Task: estimate the r2SCAN-D4/SMD//B3LYP-D4 result for the aqueous cleavage of the Si-O bond of the silicon oxynitride cluster model Si(NH2)2(OH)-OSiH3 by F⁻ with NH4⁺ (explicit solvation by 3 extra waters, 1 molar etchant in preassociated form, associative channel) (remark: this method missed its lab check; the change with temperature is unreliable; probably overstates the barrier, as another protonated group would leave first).
Answer: log10 of the Eyring rate per bond in s⁻¹ (80 °C, 1 mol/L of preassociated etchant) 2.2

Task: estimate the r2SCAN-D4/SMD//B3LYP-D4 result for the aqueous oxidation of the Si-Sb bond of SiH2(OH)-SbH2 (a cluster model of antimony-doped silicon) by ClO⁻ (3 extra explicit waters, c(etchant) = 1 mol/L, oxidation in one step) (remark: this method missed its lab check; the change with temperature is unreliable; only the oxidant's O transfer was searched, and its Cl transfer may be much faster).
Answer: log10 of the Eyring rate per bond in s⁻¹ (80 °C, 1 mol/L of etchant) 6.7

Task: estimate the PBE0-D3(BJ)/SMD//B3LYP-D4 result for Sn-O bond breaking by HF2⁻(aq) in SnO2 modeled as a Sn(OH)3-OSn(OH)3 cluster (2 additional explicit water molecules, 1 M etchant, pathway in which the metal first binds the incoming group) (remark: this method missed its lab check; the change with temperature is unreliable; the metal has fewer neighbors than in many solids, so may react far more easily than its film; the metal may hold too few waters; ωB97M-V's barriers on metals are below measured ones; forms with a further bridge, which can be much lower, were left out).
Answer: log10 of the Eyring rate per bond in s⁻¹ (80 °C, 1 mol/L of etchant) 5.2

Q: What does r2SCAN-D4/SMD//B3LYP-D4 give for aqueous-phase OH⁻ attack cleaving the Ta–N linkage of the TaO(OH)2-NHTaO(OH)2 cluster representing an oxidized tantalum nitride surface (1 M etchant, +3 explicit H2O, hydrolytic cleavage) (remark: this method missed its lab check; the change with temperature is unreliable; the metal has fewer neighbors than in many solids, so may react far more easily than its film; the metal may hold too few waters; ωB97M-V's barriers on metals are below measured ones; forms with a further bridge, which can be much lower, were left out)?
A: The log10 of the Eyring rate per bond in s⁻¹ (80 °C, 1 mol/L of etchant) is 7.3.

Task: estimate the r2SCAN-D4/SMD//B3LYP-D4 result for the aqueous cleavage of the Ga-N bond of GaF2(H2O)-NHGa(OH)2(H2O) (a cluster model of GaN) by HF with H3O⁺ (3 further explicit waters, etchant at 1 mol/L, its parts already together, a path on which the metal first binds the new group) (remark: this method missed its lab check; the change with temperature is unreliable; the metal has fewer neighbors than in many solids, so may react far more easily than its film; the metal may hold too few waters; ωB97M-V's barriers on metals are below measured ones; forms with a further bridge, which can be much lower, were left out).
Answer: log10 of the Eyring rate per bond in s⁻¹ (80 °C, 1 mol/L of preassociated etchant) 3.9

Task: estimate the r2SCAN-D4/SMD//B3LYP-D4 result for the Si–N bond-breaking step in the wet etching of SiCN (modeled by the Si(CH3)3-NHSiH3 cluster) by aqueous HF with H3PO4 (1 M pre-complexed etchant, +3 explicit H2O, direct reaction, no adduct formed) (remark: this method missed its lab check; the change with temperature is unreliable; a lower path may exist; ωB97M-V's Si-N barriers are far below those from measured etch rates).
Answer: log10 of the Eyring rate per bond in s⁻¹ (80 °C, 1 mol/L of preassociated etchant) 6.4 and log10 of the Eyring rate per bond in s⁻¹ (160 °C, 1 mol/L of preassociated etchant) 5.8

Task: estimate the r2SCAN-D4/SMD//B3LYP-D4 result for Si-C cleavage by HF2⁻(aq) in SiF3-CH2Si(OH)3 (cluster model for SiC or SiCO) (with 3 extra explicit water molecules and 1 M etchant, via an associative route) (remark: this method missed its lab check; the change with temperature is unreliable).
Answer: log10 of the Eyring rate per bond in s⁻¹ (80 °C, 1 mol/L of etchant) -1.0

Q: What does LC-ωPBE-D3(BJ)/SMD//B3LYP-D4 give for the aqueous oxidation of the Ga-P bond of Ga(OH)2(H2O)-PH2 (a cluster model of GaP) by HO2⁻ (3 further explicit waters, etchant at 1 mol/L, multistep oxidation) (remark: this method missed its lab check; the metal has fewer neighbors than in many solids, so may react far more easily than its film; the metal may hold too few waters; ωB97M-V's barriers on metals are below measured ones)?
A: The log10 of the Eyring rate per bond in s⁻¹ (25 °C, 1 mol/L of etchant) is -9.8.

Q: What does LC-ωPBE-D3(BJ)/SMD//B3LYP-D4 give for Si-N bond scission by aqueous H3PO4 in SiF3-N(SiH3)2 (a model cluster for Si3N4) (with 2 extra explicit water molecules and 1 M etchant, via an associative route) (remark: this method missed its lab check; the change with temperature is unreliable; ωB97M-V's Si-N barriers are far below those from measured etch rates)?
A: The log10 of the Eyring rate per bond in s⁻¹ (80 °C, 1 mol/L of etchant) is 5.5 and the log10 of the Eyring rate per bond in s⁻¹ (160 °C, 1 mol/L of etchant) is 5.2.

Task: estimate the r2SCAN-D4/SMD//B3LYP-D4 result for the aqueous cleavage of the Ti-O bond of Ti(OH)3-OTi(OH)3 (a cluster model of TiO2) by HF (1 further explicit water, etchant at 1 mol/L, a path on which the metal first binds the new group) (remark: this method missed its lab check; the change with temperature is unreliable; the metal has fewer neighbors than in many solids, so may react far more easily than its film; the metal may hold too few waters; ωB97M-V's barriers on metals are below measured ones; forms with a further bridge, which can be much lower, were left out).
Answer: log10 of the Eyring rate per bond in s⁻¹ (80 °C, 1 mol/L of etchant) 3.2

Q: What does ωB97M-V/C-PCM//B3LYP-D4 give for F⁻-mediated splitting of AlF2(H2O)-OAl(OH)2(H2O) (Al2O3 model cluster) at its Al–O bond under aqueous conditions (3 additional explicit water molecules, 1 M etchant, pathway in which the metal first binds the incoming group) (remark: this method missed its lab check; the change with temperature is unreliable; the metal has fewer neighbors than in many solids, so may react far more easily than its film; the metal may hold too few waters; ωB97M-V's barriers on metals are below measured ones; forms with a further bridge, which can be much lower, were left out)?
A: The log10 of the Eyring rate per bond in s⁻¹ (80 °C, 1 mol/L of etchant) is 6.4.

Task: estimate the ωB97M-V/C-PCM//B3LYP-D4 result for W–N bond cleavage in WO2(OH)-NHWO2OH (a cluster model of an oxidized tungsten nitride surface) by H3PO4 in aqueous solution (3 additional explicit water molecules, 1 M etchant, pathway in which the metal first binds the incoming group) (remark: this method missed its lab check; the change with temperature is unreliable; the vibrations don't confirm a saddle; the metal has fewer neighbors than in many solids, so may react far more easily than its film; the metal may hold too few waters; ωB97M-V's barriers on metals are below measured ones; forms with a further bridge, which can be much lower, were left out).
Answer: log10 of the Eyring rate per bond in s⁻¹ (80 °C, 1 mol/L of etchant) 7.4 and log10 of the Eyring rate per bond in s⁻¹ (160 °C, 1 mol/L of etchant) 8.7

Task: estimate the ωB97M-V/C-PCM//B3LYP-D4 result for wet-etch cleavage of the Si-O bond of Si(C6H5)(OH)2-OSiH3 by HF2⁻ in water (cluster stand-in for a low-k film or silane monolayer) (with 3 extra explicit water molecules and 1 M etchant, via an associative route) (remark: this method missed its lab check; the change with temperature is unreliable).
Answer: log10 of the Eyring rate per bond in s⁻¹ (80 °C, 1 mol/L of etchant) 3.6

Q: What does DLPNO-CCSD(T)/CBS//B3LYP-D4 plus ωB97M-V/SMD solvation give for the aqueous cleavage of the Si-C bond of Si(OH)3-CH3 (a cluster model of a low-k organosilicate) by HF2⁻ (1 further explicit water, etchant at 1 mol/L, associative path) (remark: this method missed its lab check; the change with temperature is unreliable; B3LYP-D4 and ωB97M-V disagree, so the saddle may be misplaced; with so few waters the barrier may be far off)?
A: The log10 of the Eyring rate per bond in s⁻¹ (80 °C, 1 mol/L of etchant) is -11.1.

Task: estimate the r2SCAN-D4/SMD//B3LYP-D4 result for Si–O bond breaking by H2O in the presence of assisting H3PO4 in aqueous solution for Si(CH2SiH3)(OH)2–OSiH3, a cluster model of a low-k film or silane monolayer (with 3 extra explicit water molecules and 1 M etchant, via an associative route) (remark: this method missed its lab check; the change with temperature is unreliable).
Answer: log10 of the Eyring rate per bond in s⁻¹ (80 °C, 1 mol/L of etchant) -2.3 and log10 of the Eyring rate per bond in s⁻¹ (160 °C, 1 mol/L of etchant) -1.5

Task: estimate the LC-ωPBE-D3(BJ)/SMD//B3LYP-D4 result for Si nitride Si-N bond cleavage by HF2⁻ (Si(OH)3-NH2 cluster, aqueous phase) (without additional explicit water molecules, etchant 1 mol L⁻¹, associative route) (remark: this method missed its lab check; the change with temperature is unreliable; with so few waters the barrier may be far off; ωB97M-V's Si-N barriers are far below those from measured etch rates).
Answer: log10 of the Eyring rate per bond in s⁻¹ (80 °C, 1 mol/L of etchant) 3.1

Q: What does PBE0-D3(BJ)/SMD//B3LYP-D4 give for the aqueous cleavage of the Ge-H bond of GeH2(GeH3)-H (a cluster model of germanium) by HF with H3O⁺ (1 M pre-complexed etchant, +3 explicit H2O, direct reaction, no adduct formed) (remark: this method missed its lab check; the change with temperature is unreliable; ωB97M-V's barriers for Ge and SiGe are far above those from measured etch rates)?
A: The log10 of the Eyring rate per bond in s⁻¹ (80 °C, 1 mol/L of preassociated etchant) is -7.7.

Task: estimate the LC-ωPBE-D3(BJ)/SMD//B3LYP-D4 result for GeH(GeH3)2-GeH3 as a germanium cluster model, Ge-Ge bond oxidized by H2O2(aq) with NH3(aq) (3 extra waters included explicitly, relative to the preassociated etchant at 1 M, single-step oxidation path) (remark: this method missed its lab check; the change with temperature is unreliable; ωB97M-V's barriers for Ge and SiGe are far above those from measured etch rates).
Answer: log10 of the Eyring rate per bond in s⁻¹ (80 °C, 1 mol/L of preassociated etchant) -13.8

Q: What does ωB97M-V/C-PCM//B3LYP-D4 give for OH⁻-induced cleavage of the Sn-O bond in the Sn(OH)3-OSn(OH)2CH3 cluster model of a tin-oxo resist, in aqueous solution (1 M etchant, +3 explicit H2O, hydrolytic cleavage) (remark: this method missed its lab check; the change with temperature is unreliable; the metal has fewer neighbors than in many solids, so may react far more easily than its film; the metal may hold too few waters; ωB97M-V's barriers on metals are below measured ones; forms with a further bridge, which can be much lower, were left out)?
A: The log10 of the Eyring rate per bond in s⁻¹ (80 °C, 1 mol/L of etchant) is 6.9.

Task: estimate the r2SCAN-D4/SMD//B3LYP-D4 result for the aqueous cleavage of the Si-N bond of SiF3-N(SiH3)2 (a cluster model of silicon nitride) by water (no further explicit waters, etchant at 1 mol/L, associative path) (remark: this method missed its lab check; the change with temperature is unreliable; ωB97M-V's Si-N barriers are far below those from measured etch rates).
Answer: log10 of the Eyring rate per bond in s⁻¹ (80 °C, in pure water) -3.2 and log10 of the Eyring rate per bond in s⁻¹ (160 °C, in pure water) -1.2

Q: What does r2SCAN-D4/SMD//B3LYP-D4 give for F⁻-mediated splitting of SiH2(OH)-GeH3 (SiGe model cluster) at its Si–Ge bond under aqueous conditions (with 3 extra explicit water molecules and 1 M etchant, via an associative route) (remark: this method missed its lab check; the change with temperature is unreliable; rough, as its top isn't a saddle; ωB97M-V's barriers for Ge and SiGe are far above those from measured etch rates)?
A: The log10 of the Eyring rate per bond in s⁻¹ (80 °C, 1 mol/L of etchant) is 6.8.

Task: estimate the PBE0-D3(BJ)/SMD//B3LYP-D4 result for the attack of aqueous F⁻, accompanied by NH4⁺, on SiO2 (modeled by the Si(OSiH3)2(OH)-OH cluster) with rupture of the Si–O bond (explicit solvation by 3 extra waters, 1 molar etchant in preassociated form, associative channel) (remark: this method missed its lab check; the change with temperature is unreliable).
Answer: log10 of the Eyring rate per bond in s⁻¹ (80 °C, 1 mol/L of preassociated etchant) 1.9

Task: estimate the LC-ωPBE-D3(BJ)/SMD//B3LYP-D4 result for germanium-silicon bond oxidation by an aqueous etchant of H2O2 plus HCl in the Ge(OH)3-SiH3 cluster used to model SiGe (multi-step oxidation pathway, 3 extra explicit waters, 1 mol L⁻¹ pre-associated etchant) (remark: this method missed its lab check; the change with temperature is unreliable; ωB97M-V's barriers for Ge and SiGe are far above those from measured etch rates).
Answer: log10 of the Eyring rate per bond in s⁻¹ (80 °C, 1 mol/L of preassociated etchant) -3.4

Task: estimate the r2SCAN-D4/SMD//B3LYP-D4 result for Mo-O bond breaking by OH⁻(aq) in MoO3 modeled as a MoO2(OH)-OMoO2OH cluster (cluster-continuum, 1 added explicit waters, etchant at 1 M, hydrolysis path) (remark: this method missed its lab check; the change with temperature is unreliable; the metal has fewer neighbors than in many solids, so may react far more easily than its film; the metal may hold too few waters; with so few waters the barrier may be far off; ωB97M-V's barriers on metals are below measured ones; forms with a further bridge, which can be much lower, were left out).
Answer: log10 of the Eyring rate per bond in s⁻¹ (80 °C, 1 mol/L of etchant) 10.1

Q: What does LC-ωPBE-D3(BJ)/SMD//B3LYP-D4 give for the aqueous cleavage of the Si-Si bond of SiH(OSiH3)(SiH3)-SiH3 (a cluster model of silicon's native oxide) by F⁻ with NH4⁺ (explicit solvation by 3 extra waters, 1 molar etchant in preassociated form, associative channel) (remark: this method missed its lab check; the change with temperature is unreliable)?
A: The log10 of the Eyring rate per bond in s⁻¹ (80 °C, 1 mol/L of preassociated etchant) is -2.0.

Q: What does ωB97M-V/C-PCM//B3LYP-D4 give for the aqueous cleavage of the Y-O bond of Y(OH)F(H2O)-OY(OH)2(H2O) (a cluster model of Y2O3) by water (3 further explicit waters, in pure water, hydrolysis) (remark: this method missed its lab check; the change with temperature is unreliable; the metal has fewer neighbors than in many solids, so may react far more easily than its film; the metal may hold too few waters; ωB97M-V's barriers on metals are below measured ones; forms with a further bridge, which can be much lower, were left out)?
A: The log10 of the Eyring rate per bond in s⁻¹ (80 °C, in pure water) is 5.4 and the log10 of the Eyring rate per bond in s⁻¹ (160 °C, in pure water) is 6.5.

Q: What does DLPNO-CCSD(T)/CBS//B3LYP-D4 plus ωB97M-V/SMD solvation give for the SiF3-CH=CH2 Si-C bond cleaved by OH⁻ in water (cluster model of an as-made or plasma-treated low-k film) (with 3 extra explicit water molecules and 1 M etchant, via an associative route) (remark: this method missed its lab check; the change with temperature is unreliable)?
A: The log10 of the Eyring rate per bond in s⁻¹ (80 °C, 1 mol/L of etchant) is -7.8.

Task: estimate the ωB97M-V/C-PCM//B3LYP-D4 result for aqueous H3O⁺ attack on the Si-O bond of the Si(C2H5)(CH3)2-OSiH3 cluster (silylated oxide or low-k film model) by acid hydrolysis (direct mechanism with no adduct intermediate, 3 additional explicit waters, etchant concentration 1 mol/L) (remark: this method missed its lab check; the change with temperature is unreliable; probably too high, as the hydronium must stay beside the bond).
Answer: log10 of the Eyring rate per bond in s⁻¹ (80 °C, 1 mol/L of etchant) -3.9 and log10 of the Eyring rate per bond in s⁻¹ (160 °C, 1 mol/L of etchant) -2.4